First-principles data

Crystal & Space group & System & Method & Remark & Result \\
\hline
Sb2OTe2 & #12 & 2D sheet, layer number N = 1 & PBE+D3(BJ) & - & electron effective mass m* 0.79 m0 \\
Fe3Ni2 & C2/m & - & EAM (force field) & - & volume 11.4 Å³ per atom \\
CaBaH4Ge2O8 & #82 & - & PBEsol+D3(BJ) & doubtful: it includes the strain energy of another functional's geometry & alloy formation enthalpy from the I-42d parent compounds BaH2GeO4 and CaH2GeO4 26.00 meV atom⁻¹ \\
fcc Sn(111) surface & - & film 8.2 angstroms in thickness & DFT-PBE & - & D(E) averaged from about 0.2 eV below to about 0.2 eV above EF 0.584 states/eV per atom \\